Q: What does G0W0@ωB97X-D3(BJ)//ωB97X-D3(BJ) give for gaseous Ni(OH)(hfac) (name: (hexafluoroacetylacetonato)(hydroxo)nickel) (remark: not checked against measurements)?
A: The ionisation energy of occupied level 25, counted from the highest, degenerate levels grouped is 16.3 eV, the ionisation energy of occupied level 26, counted from the highest, degenerate levels grouped is 16.4 eV, the ionisation energy of occupied level 27, counted from the highest, degenerate levels grouped is 16.5 eV, the ionisation energy of occupied level 28, counted from the highest, degenerate levels grouped is 16.9 eV, the ionisation energy of occupied level 29, counted from the highest, degenerate levels grouped is 17.1 eV and the ionisation energy of occupied level 30, counted from the highest, degenerate levels grouped is 17.2 eV.

Q: What does G0W0@ωB97X-D3(BJ)//ωB97X-D3(BJ) give for gaseous CoCp(CO)(CNMe) (name: carbonyl(cyclopentadienyl)(methyl isocyanide)cobalt) (remark: not checked against measurements)?
A: The ionisation energy of occupied level 25, counted from the highest, degenerate levels grouped is 33.5 eV.

Q: What does G0W0@ωB97X-D3(BJ)//ωB97X-D3(BJ) give for gaseous Cu(dmae)2 (name: bis(2-dimethylaminoethoxo)copper) (remark: not checked against measurements)?
A: The ionisation energy of occupied level 25, counted from the highest, degenerate levels grouped is 13.2 eV, the ionisation energy of occupied level 26, counted from the highest, degenerate levels grouped is 13.4 eV, the ionisation energy of occupied level 27, counted from the highest, degenerate levels grouped is 13.4 eV, the ionisation energy of occupied level 28, counted from the highest, degenerate levels grouped is 13.8 eV, the ionisation energy of occupied level 29, counted from the highest, degenerate levels grouped is 14.1 eV and the ionisation energy of occupied level 30, counted from the highest, degenerate levels grouped is 14.1 eV.

Task: estimate the G0W0@ωB97X-D3(BJ)//ωB97X-D3(BJ) result for gaseous NiCl2(NHMe2) (name: dichloro(dimethylamine)nickel) (remark: not checked against measurements).
Answer: ionisation energy of occupied level 25, counted from the highest, degenerate levels grouped 14.8 eV, ionisation energy of occupied level 26, counted from the highest, degenerate levels grouped 15.2 eV, ionisation energy of occupied level 27, counted from the highest, degenerate levels grouped 15.2 eV, ionisation energy of occupied level 28, counted from the highest, degenerate levels grouped 16.5 eV, ionisation energy of occupied level 29, counted from the highest, degenerate levels grouped 17.1 eV and ionisation energy of occupied level 30, counted from the highest, degenerate levels grouped 17.2 eV

Task: estimate the G0W0@ωB97X-D3(BJ)//ωB97X-D3(BJ) result for gaseous PdF(acac) (name: (acetylacetonato)fluoropalladium) (remark: not checked against measurements).
Answer: ionisation energy of occupied level 25, counted from the highest, degenerate levels grouped 32.3 eV and ionisation energy of occupied level 26, counted from the highest, degenerate levels grouped 32.9 eV

Q: What does G0W0@ωB97X-D3(BJ)//ωB97X-D3(BJ) give for gaseous Ir(acac)2 (name: bis(acetylacetonato)iridium) (remark: not checked against measurements)?
A: The ionisation energy of occupied level 25, counted from the highest, degenerate levels grouped is 16.5 eV, the ionisation energy of occupied level 26, counted from the highest, degenerate levels grouped is 17.0 eV, the ionisation energy of occupied level 27, counted from the highest, degenerate levels grouped is 17.2 eV, the ionisation energy of occupied level 28, counted from the highest, degenerate levels grouped is 18.4 eV, the ionisation energy of occupied level 29, counted from the highest, degenerate levels grouped is 19.3 eV and the ionisation energy of occupied level 30, counted from the highest, degenerate levels grouped is 22.6 eV.

Task: estimate the G0W0@ωB97X-D3(BJ)//ωB97X-D3(BJ) result for gaseous IrCp(vtms)(CO) (name: carbonyl(cyclopentadienyl)(vinyltrimethylsilane)iridium) (remark: not checked against measurements).
Answer: ionisation energy of occupied level 25, counted from the highest, degenerate levels grouped 18.8 eV, ionisation energy of occupied level 26, counted from the highest, degenerate levels grouped 21.9 eV, ionisation energy of occupied level 27, counted from the highest, degenerate levels grouped 22.6 eV, ionisation energy of occupied level 28, counted from the highest, degenerate levels grouped 23.0 eV, ionisation energy of occupied level 29, counted from the highest, degenerate levels grouped 23.5 eV and ionisation energy of occupied level 30, counted from the highest, degenerate levels grouped 27.5 eV

Q: What does G0W0@ωB97X-D3(BJ)//ωB97X-D3(BJ) give for gaseous Ir(EtCp) (name: (ethylcyclopentadienyl)iridium) (remark: not checked against measurements)?
A: The ionisation energy of occupied level 25, counted from the highest, degenerate levels grouped is 24.6 eV and the ionisation energy of occupied level 26, counted from the highest, degenerate levels grouped is 27.0 eV.

Q: What does G0W0@ωB97X-D3(BJ)//ωB97X-D3(BJ) give for gaseous CuCp(OH) (name: (cyclopentadienyl)(hydroxo)copper) (remark: not checked against measurements)?
A: The ionisation energy of occupied level 25, counted from the highest, degenerate levels grouped is 28.8 eV.

Q: What does G0W0@ωB97X-D3(BJ)//ωB97X-D3(BJ) give for gaseous Cu(hfac)2 (name: bis(hexafluoroacetylacetonato)copper) (remark: not checked against measurements)?
A: The ionisation energy of occupied level 25, counted from the highest, degenerate levels grouped is 16.1 eV, the ionisation energy of occupied level 26, counted from the highest, degenerate levels grouped is 16.2 eV, the ionisation energy of occupied level 27, counted from the highest, degenerate levels grouped is 16.4 eV, the ionisation energy of occupied level 28, counted from the highest, degenerate levels grouped is 16.4 eV, the ionisation energy of occupied level 29, counted from the highest, degenerate levels grouped is 16.5 eV and the ionisation energy of occupied level 30, counted from the highest, degenerate levels grouped is 16.9 eV.

Q: What does G0W0@ωB97X-D3(BJ)//ωB97X-D3(BJ) give for gaseous Co(OAc)2 (name: bis(acetato)cobalt) (remark: not checked against measurements)?
A: The ionisation energy of occupied level 25, counted from the highest, degenerate levels grouped is 24.4 eV, the ionisation energy of occupied level 26, counted from the highest, degenerate levels grouped is 30.3 eV and the ionisation energy of occupied level 27, counted from the highest, degenerate levels grouped is 33.5 eV.